Simulation summary

harmonic transition-state theory on RPBE//rev-vdW-DF2 gives the reaction Ti(N(CH3)2)(NH)* → Ti(N(CH3)2)N* + H* on N/Ti-terminated TiN(100) (remark: the barrier may be too low, as DFT didn't follow the whole path) a log10 of the forward rate constant in s⁻¹ at 200 °C of 2.9, a log10 of the forward rate constant in s⁻¹ at 300 °C of 4.6, a log10 of the forward rate constant in s⁻¹ at 400 °C of 5.8 and a log10 of the site-normalized backward rate constant in s⁻¹ at unit coverages, 300 °C of 12.0.

harmonic transition-state theory on r2SCAN+rVV10//rev-vdW-DF2 predicts that the reaction HCHO* → HCO* + H* on Al/Ni-terminated NiAl(110) (remark: the same calculation in rev-vdW-DF2 missed its lab check on barriers) has a log10 of the forward rate constant in s⁻¹ at 200 °C of 7.5, a log10 of the forward rate constant in s⁻¹ at 300 °C of 8.5, a log10 of the forward rate constant in s⁻¹ at 400 °C of 9.3, a log10 of the site-normalized backward rate constant in s⁻¹ at unit coverages, 300 °C of 8.0 and a log10 γ at 300 °C, γ = reaction probability per gas-surface collision of 0.0.

harmonic transition-state theory on optB88-vdW//rev-vdW-DF2 predicts that the reaction CH₂CH* → CH₂* + CH* on Ru/Si-terminated CsCl-type RuSi(110) (remark: the same calculation in rev-vdW-DF2 missed its lab check on barriers) has a log10 of the forward rate constant in s⁻¹ at 200 °C of -3.3, a log10 of the forward rate constant in s⁻¹ at 300 °C of -0.4, a log10 of the forward rate constant in s⁻¹ at 400 °C of 1.6 and a log10 of the site-normalized backward rate constant in s⁻¹ at unit coverages, 300 °C of 6.6.

harmonic transition-state theory on optB88-vdW//rev-vdW-DF2 gives SiBrCH₃(ads) → SiCH₃(ads) + Br(ads) on Si-terminated Mo₃Si(110) (remark: the same calculation in rev-vdW-DF2 missed its lab check on barriers) a log10 of the forward rate constant in s⁻¹ at 200 °C of 11.0, a log10 of the forward rate constant in s⁻¹ at 300 °C of 11.3, a log10 of the forward rate constant in s⁻¹ at 400 °C of 11.6 and a log10 of the site-normalized backward rate constant in s⁻¹ at unit coverages, 300 °C of 10.4.

harmonic transition-state theory on RPBE//rev-vdW-DF2 predicts that CH₃F* dissociation to CH₃* and F* on the Mo/N termination of β-Mo₂N(001) has a log10 of the forward rate constant in s⁻¹ at 200 °C of 3.3, a log10 of the forward rate constant in s⁻¹ at 300 °C of 4.7, a log10 of the forward rate constant in s⁻¹ at 400 °C of 5.7, a log10 of the site-normalized backward rate constant in s⁻¹ at unit coverages, 300 °C of -10.4 and a log10 γ at 300 °C, γ = reaction probability per gas-surface collision of -11.0.

harmonic transition-state theory on r2SCAN+rVV10//rev-vdW-DF2 predicts that the reaction cyclo[CCHCHCHCHCHCHCH]* → CHCHCHCHCCHCHCH* on Al-terminated θ-CuAl2(001) (remark: the same calculation in rev-vdW-DF2 missed its lab check on barriers; the surface itself rearranges) has a log10 of the forward rate constant in s⁻¹ at 200 °C of 0.8, a log10 of the forward rate constant in s⁻¹ at 300 °C of 2.8, a log10 of the forward rate constant in s⁻¹ at 400 °C of 4.3 and a lg(k_rev/s⁻¹) at 300 °C of -3.2.

harmonic transition-state theory on optB88-vdW//rev-vdW-DF2 gives the reaction Ru(CH2CHCH2)2(cod)* + O* → Ru(CH2CHCH2)(CH2CCH2)(cod)* + OH* on Ru(0001) (cod: 1,5-cyclooctadiene) (remark: the same calculation in rev-vdW-DF2 missed its lab check on barriers) a log10 of the forward rate coefficient in s⁻¹ per surface site at 200 °C, for unit coverages of the reactants of -0.8, a log10 of the forward rate coefficient in s⁻¹ per surface site at 300 °C, for unit coverages of the reactants of 1.6 and a log10 of the forward rate coefficient in s⁻¹ per surface site at 400 °C, for unit coverages of the reactants of 3.3.

harmonic transition-state theory on RPBE//rev-vdW-DF2 gives Ir(CH₂CHCH₂)₂(a) → Ir(CH₂CHCH₂)(CH₂CCH₂)(a) + H(a) on the Ir(211) facet a log10 of the forward rate constant in s⁻¹ at 200 °C of 7.9, a log10 of the forward rate constant in s⁻¹ at 300 °C of 8.8, a log10 of the forward rate constant in s⁻¹ at 400 °C of 9.5 and a log10 of the site-normalized backward rate constant in s⁻¹ at unit coverages, 300 °C of 4.7.

harmonic transition-state theory on RPBE//rev-vdW-DF2 predicts that the reaction AlCl* → Al* + Cl* on Al/Rh-terminated RhAl(110) has a log10 of the forward rate constant in s⁻¹ at 200 °C of -1.1, a log10 of the forward rate constant in s⁻¹ at 300 °C of 1.3, a log10 of the forward rate constant in s⁻¹ at 400 °C of 2.9, a log10 of the site-normalized backward rate constant in s⁻¹ at unit coverages, 300 °C of 11.9 and a log10 γ at 300 °C, γ = reaction probability per gas-surface collision of 0.0.

harmonic transition-state theory on rev-vdW-DF2 gives the decomposition HCN* → CH* + N* over Si-terminated PtSi(011), indexed with b < a < c (remark: this method missed its lab check on barriers; the surface itself rearranges; a much lower path may exist) a log10 of the forward rate constant in s⁻¹ at 200 °C of -9.4, a log10 of the forward rate constant in s⁻¹ at 300 °C of -5.6, a log10 of the forward rate constant in s⁻¹ at 400 °C of -2.9 and a log10 γ at 300 °C, γ = reaction probability per gas-surface collision of -12.6.

harmonic transition-state theory on optB88-vdW//rev-vdW-DF2 gives CH₃C(CH₂)OH(a) → CH₃C(CH)OH(a) + H(a) on the Rh(211) facet (remark: the same calculation in rev-vdW-DF2 missed its lab check on barriers) a log10 of the forward rate constant in s⁻¹ at 200 °C of 9.1, a log10 of the forward rate constant in s⁻¹ at 300 °C of 9.8, a log10 of the forward rate constant in s⁻¹ at 400 °C of 10.4, a log10 of the site-normalized backward rate constant in s⁻¹ at unit coverages, 300 °C of 8.2 and a log10 γ at 300 °C, γ = reaction probability per gas-surface collision of 0.0.

harmonic transition-state theory on RPBE//rev-vdW-DF2 predicts that the transfer of one N(CH₃)₂ ligand from adsorbed Al(N(CH₃)₂)2Br to the Al/Sc-terminated Al₃Sc(111) surface to leave adsorbed Al(N(CH₃)₂)Br has a log10 of the forward rate constant in s⁻¹ at 200 °C of 6.1, a log10 of the forward rate constant in s⁻¹ at 300 °C of 7.4, a log10 of the forward rate constant in s⁻¹ at 400 °C of 8.3, a log10 of the site-normalized backward rate constant in s⁻¹ at unit coverages, 300 °C of 5.5 and a log10 γ at 300 °C, γ = reaction probability per gas-surface collision of -7.9.

harmonic transition-state theory on RPBE//rev-vdW-DF2 predicts that MoI₂(a) → MoI(a) + I(a) on the Mo(111) facet has a log10 of the forward rate constant in s⁻¹ at 200 °C of 8.0, a log10 of the forward rate constant in s⁻¹ at 300 °C of 8.8, a log10 of the forward rate constant in s⁻¹ at 400 °C of 9.3 and a log10 of the site-normalized backward rate constant in s⁻¹ at unit coverages, 300 °C of 8.1.

harmonic transition-state theory on RPBE//rev-vdW-DF2 predicts that the reaction MoF2* → MoF* + F* on Si-terminated hexagonal MoSi2(10-11) (remark: the saddle has no imaginary mode on a rigid slab; the surface itself rearranges; the saddle is mainly another motion than the bond's breaking) has a log10 of the forward rate constant in s⁻¹ at 200 °C of 8.6, a log10 of the forward rate constant in s⁻¹ at 300 °C of 9.4, a log10 of the forward rate constant in s⁻¹ at 400 °C of 9.9 and a log10 of the site-normalized backward rate constant in s⁻¹ at unit coverages, 300 °C of 3.7.

harmonic transition-state theory on RPBE//rev-vdW-DF2 gives the reaction AlH(CH3)2Cl* + Ti(CH3)Cl2* → Ti(CH3)2Cl2* + AlH(CH3)Cl* on Al-terminated Al3Ti(110) a log10 of the forward rate coefficient in s⁻¹ per surface site at 200 °C, for unit coverages of the reactants of 4.4, a log10 of the forward rate coefficient in s⁻¹ per surface site at 300 °C, for unit coverages of the reactants of 5.8, a log10 of the forward rate coefficient in s⁻¹ per surface site at 400 °C, for unit coverages of the reactants of 6.8 and a log10 of the site-normalized backward rate constant in s⁻¹ at unit coverages, 300 °C of 3.2.

harmonic transition-state theory on r2SCAN+rVV10//rev-vdW-DF2 predicts that the reaction Si2H6* → SiH3SiH2* + H* on Si-terminated CoSi2(111) precovered with 3.6 CO per nm² (1.12 nm² cell) (remark: the same calculation in rev-vdW-DF2 missed its lab check on clean surfaces' barriers) has a log10 of the forward rate constant in s⁻¹ at 200 °C of 7.1, a log10 of the forward rate constant in s⁻¹ at 300 °C of 7.9, a log10 of the forward rate constant in s⁻¹ at 400 °C of 8.4, a log10 of the site-normalized backward rate constant in s⁻¹ at unit coverages, 300 °C of 2.6 and a log10 of the probability of reaction per impinging gas molecule at 300 °C, provided the layer does not block it of -4.3.

harmonic transition-state theory on RPBE//rev-vdW-DF2 predicts that SiFCH₃(ads) → SiCH₃(ads) + F(ads) on Si-terminated TaSi₂(101̄2) (remark: the surface itself rearranges) has a log10 of the forward rate constant in s⁻¹ at 200 °C of 7.9, a log10 of the forward rate constant in s⁻¹ at 300 °C of 8.7, a log10 of the forward rate constant in s⁻¹ at 400 °C of 9.3 and a log10 of the site-normalized backward rate constant in s⁻¹ at unit coverages, 300 °C of 6.0.

harmonic transition-state theory on optB88-vdW//rev-vdW-DF2 gives the reaction CH2NH2* → CH2* + NH2* on Si-terminated MnP-type RhSi(011) (axes b < a < c) (remark: the same calculation in rev-vdW-DF2 missed its lab check on barriers) a log10 of the forward rate constant in s⁻¹ at 200 °C of 5.2, a log10 of the forward rate constant in s⁻¹ at 300 °C of 6.6, a log10 of the forward rate constant in s⁻¹ at 400 °C of 7.6 and a log10 of the site-normalized backward rate constant in s⁻¹ at unit coverages, 300 °C of 0.7.

harmonic transition-state theory on rev-vdW-DF2 predicts that the reaction SiBr2I2* → SiBrI2* + Br* on Si-terminated tetragonal WSi2(112) (remark: this method missed its lab check on barriers; an adsorbate has partly split; a pose with a barely broken bond is lower) has a log10 of the forward rate constant in s⁻¹ at 200 °C of 10.3, a log10 of the forward rate constant in s⁻¹ at 300 °C of 10.7 and a log10 of the forward rate constant in s⁻¹ at 400 °C of 10.9.

harmonic transition-state theory on r2SCAN+rVV10//rev-vdW-DF2 gives the reaction TiH(N(CH3)2)2Cl* + H* → Ti(N(CH3)2)2Cl* + H2* on Al-terminated γ-TiAl(110) (remark: the same calculation in rev-vdW-DF2 missed its lab check on barriers; the saddle is only one stage's, and another may be higher; DFT didn't follow the whole path; the slab's lower magnetic state isn't used) a log10 of the forward rate coefficient in s⁻¹ per surface site at 200 °C, for unit coverages of the reactants of -3.0, a log10 of the forward rate coefficient in s⁻¹ per surface site at 300 °C, for unit coverages of the reactants of -0.3, a log10 of the forward rate coefficient in s⁻¹ per surface site at 400 °C, for unit coverages of the reactants of 1.5 and a log10 of the site-normalized backward rate constant in s⁻¹ at unit coverages, 300 °C of 5.8.

harmonic transition-state theory on r2SCAN+rVV10//rev-vdW-DF2 gives SiF₂CH₃* ⟶ SiFCH₃* + F* at the Ni-terminated (100) facet of δ-phase Ni₂Si (lattice constants b < a < c) (remark: the same calculation in rev-vdW-DF2 missed its lab check on barriers) a log10 of the forward rate constant in s⁻¹ at 200 °C of 2.0, a log10 of the forward rate constant in s⁻¹ at 300 °C of 3.9, a log10 of the forward rate constant in s⁻¹ at 400 °C of 5.3 and a log10 of the site-normalized backward rate constant in s⁻¹ at unit coverages, 300 °C of 9.0.

harmonic transition-state theory on optB88-vdW//rev-vdW-DF2 predicts that the Si₂H₆(a) + Cl(a) → SiH₃SiH₂(a) + HCl(a) step at the silicon-terminated (011) plane of IrSi (indexed with b < a < c) (remark: the same calculation in rev-vdW-DF2 missed its lab check on barriers) has a log10 of the forward rate coefficient in s⁻¹ per surface site at 200 °C, for unit coverages of the reactants of -1.1, a log10 of the forward rate coefficient in s⁻¹ per surface site at 300 °C, for unit coverages of the reactants of 1.3 and a log10 of the forward rate coefficient in s⁻¹ per surface site at 400 °C, for unit coverages of the reactants of 2.9.

harmonic transition-state theory on rev-vdW-DF2 gives SiIN(C(CH₃)(NCH₃))(CH₃)* → SiN(C(CH₃)(NCH₃))(CH₃)* + I* on the Ni/Si-terminated NiSi(111) surface (remark: this method missed its lab check on barriers; the surface itself rearranges) a log10 of the forward rate constant in s⁻¹ at 200 °C of 10.0, a log10 of the forward rate constant in s⁻¹ at 300 °C of 10.4, a log10 of the forward rate constant in s⁻¹ at 400 °C of 10.7 and a log10 of the site-normalized backward rate constant in s⁻¹ at unit coverages, 300 °C of 2.5.

harmonic transition-state theory on r2SCAN+rVV10//rev-vdW-DF2 predicts that the formation of Ta(CH₃OH)(NH₂)* from Ta(CH₃O)(NH₃)* on the N-terminated (101̄1) facet of ε-phase TaN (remark: the same calculation in rev-vdW-DF2 missed its lab check on barriers) has a log10 of the forward rate constant in s⁻¹ at 200 °C of 0.8, a log10 of the forward rate constant in s⁻¹ at 300 °C of 2.8, a log10 of the forward rate constant in s⁻¹ at 400 °C of 4.2 and a lg(k_rev/s⁻¹) at 300 °C of 8.5.